DFT results

Within optB88-vdW//rev-vdW-DF2, the reaction RuCp2* → Ru(Cp)* + (Cp)* on Ru(10-15) precovered with 1.8 (Cp) per nm² (1.69 nm² surface supercell) (remark: the same calculation in rev-vdW-DF2 missed its lab check on clean surfaces' barriers; it binds differently on the clean surface) is found to have an energy of the transition state less that on the clean surface, both relative to the gas of 0.71 eV.
Cl elimination from adsorbed SiH2Cl2 to adsorbed SiH2Cl on Si-terminated IrSi(011) (lattice axes b < a < c) carrying 5.1 F/nm² (1.57 nm² surface supercell) was studied in optB88-vdW//rev-vdW-DF2 (remark: the same calculation in rev-vdW-DF2 missed its lab check on clean surfaces' barriers; only an estimate, as no saddle converged; the clean surface's value is doubtful; it binds differently on the clean surface), where its energy of the transition state less that on the clean surface, both relative to the gas equals 0.58 eV.
surface reaction Mo(CO)6* → Mo(CO)5* + CO* over Si-terminated tetragonal MoSi2(112) pre-covered by 4.8 I atoms per square nanometre (1.65 nm² surface supercell) was studied in RPBE//rev-vdW-DF2 (remark: it binds differently on the clean surface), where its energy of the transition state less that on the clean surface, both relative to the gas equals 0.38 eV.
Within rev-vdW-DF2, the surface reaction HCOOH* → COOH* + H* over Mo(321) in the presence of 1.8 adsorbed acac groups per nm² (1.67 nm² cell, acac: acetylacetonate) (remark: this method missed its lab check on clean surfaces' barriers; the layer has a lower arrangement that the search missed; the clean surface's cell may differ in width) is found to have an energy of the transition state less that on the clean surface, both relative to the gas of -0.08 eV.
Within RPBE//rev-vdW-DF2, the Ir(hfac)(CO)2* → Ir(CF3C(O)CC(CF3)O)(CO)2* + H* step on an iridium(211) surface precovered with 2.2 boron atoms per nm² (1.82 nm² cell, hfac: hexafluoroacetylacetonate) (remark: it binds differently on the clean surface) is found to have an energy of the transition state less that on the clean surface, both relative to the gas of 0.34 eV.
Within RPBE//rev-vdW-DF2, the reaction Sc(MeCp)3* → Sc(cyclo[C(CH2)CHCHCHCH])(MeCp)2* + H* on Al/Sc-terminated Al3Sc(111) precovered with 10.3 Sc per nm² (2.03 nm² surface supercell) (remark: the surface itself rearranges; only an estimate, as no saddle converged; a reactant or product has no intact minimum; it binds differently on the clean surface) is found to have an energy of the transition state less that on the clean surface, both relative to the gas of -1.35 eV.
Within rev-vdW-DF2, the reaction Rh(EtCp)(chd)* → Rh(cyclo[C(CHCH3)CHCHCHCH])(chd)* + H* on Rh(211) precovered with 7.9 NH per nm² (1.78 nm² cell, chd: 1,3-cyclohexadiene) (remark: this method missed its lab check on clean surfaces' barriers; it binds differently on the clean surface) is found to have an energy of the transition state less that on the clean surface, both relative to the gas of 3.33 eV.
Within optB88-vdW//rev-vdW-DF2, the reaction SiH3CH3* → CH3* + SiH3* on Si-terminated PtSi(011) (axes b < a < c) precovered with 6.3 Cl per nm² (1.58 nm² surface supercell) (remark: the same calculation in rev-vdW-DF2 missed its lab check on clean surfaces' barriers; only an estimate, as no saddle converged; it binds differently on the clean surface) is found to have an energy of the transition state less that on the clean surface, both relative to the gas of 0.95 eV.
MoF5* + H* → MoF4* + HF* on Mo3Si(110) (Si termination, precovered with 14.8 H per nm²) (1.35 nm² surface supercell) was studied in r2SCAN+rVV10//rev-vdW-DF2 (remark: the same calculation in rev-vdW-DF2 missed its lab check on clean surfaces' barriers; the layer rearranges into a higher form than its reference, and a lower one may exist; only an estimate, as no saddle converged), where its energy of the transition state less that on the clean surface, both relative to the gas equals 0.65 eV.
SiH3Cl* → SiH2Cl* + H* on the Ni-terminated δ-Ni2Si(100) surface (b < a < c setting) with 13.4 Si/nm² preadsorbed (1.05 nm² surface supercell) was studied in RPBE//rev-vdW-DF2 (remark: the surface itself rearranges; it binds differently on the clean surface), where its energy of the transition state less that on the clean surface, both relative to the gas equals 1.86 eV.
Within r2SCAN+rVV10//rev-vdW-DF2, the reaction SiF* → F* + Si* on Si-terminated NbSi2(10-12) precovered with 13.7 Si per nm² (1.53 nm² cell) (remark: the same calculation in rev-vdW-DF2 missed its lab check on clean surfaces' barriers; the layer has a lower arrangement that the search missed; the surface itself rearranges) is found to have an energy of the transition state less that on the clean surface, both relative to the gas of -0.29 eV.
the reaction Ru(Me-amd)2(CO)2* → Ru(CH3NC(CH3)NCH2)(Me-amd)(CO)2* + H* on Al-terminated RuAl(100) precovered with 22.3 Ru per nm² (1.61 nm² cell, Me-amd: N,N'-dimethylacetamidinate) was studied in r2SCAN+rVV10//rev-vdW-DF2 (remark: the same calculation in rev-vdW-DF2 missed its lab check on clean surfaces' barriers; may include the slab's own magnetism; the search may have missed a lower arrangement of the layer; it binds differently on the clean surface), where its energy of the transition state less that on the clean surface, both relative to the gas equals -5.82 eV.
Within RPBE//rev-vdW-DF2, the reaction Ni(tmeda)Cl2* → Ni(tmeda)Cl* + Cl* on Ni/Si-terminated NiSi(111) precovered with 5.2 Cl per nm² (1.54 nm² cell, tmeda: tetramethylethylenediamine) (remark: the layer rearranges into a higher form than its reference, and a lower one may exist; the search may have missed a lower arrangement of the layer; may be bound too weakly, as this method favours another spin; it binds differently on the clean surface) is found to have an energy of the transition state less that on the clean surface, both relative to the gas of 1.52 eV.
Within rev-vdW-DF2, the reaction TaCl5* + Al* -> TaCl4* + AlCl* on aluminum-terminated Al3Ta(110) precovered with 17.2 Al/nm² (1.4 nm² surface supercell) (remark: this method missed its lab check on clean surfaces' barriers) is found to have an energy of the transition state less that on the clean surface, both relative to the gas of 0.77 eV.
HCl dissociation (HCl* → Cl* + H*) on Al/Ir-terminated IrAl(110) carrying 7.8 preadsorbed Cl per square nanometre (1.02 nm² surface supercell) was studied in RPBE//rev-vdW-DF2 (remark: the barrier may be too high, as the path starts above the reactants' lowest state; the layer rearranges into a higher form than its reference, and a lower one may exist; the clean surface's value is doubtful), where its energy of the transition state less that on the clean surface, both relative to the gas equals 1.23 eV.
Within r2SCAN+rVV10//rev-vdW-DF2, the reaction CCHCHCHC* → CHCHCHC* + C* on Ru/Si-terminated CsCl-type RuSi(110) precovered with 14.4 Si per nm² (0.97 nm² surface supercell) (remark: the same calculation in rev-vdW-DF2 missed its lab check on clean surfaces' barriers; the barrier may be too high, as the path starts above the reactants' lowest state; the surface itself rearranges; the layer rearranges into a higher form than its reference, and a lower one may exist) is found to have an energy of the transition state less that on the clean surface, both relative to the gas of -0.96 eV.